formula, space group, functional, remark, B0 [GPa]
CoIrSi, "P4/nmm, tetragonal", DFT (PBEsol), doubtful, 275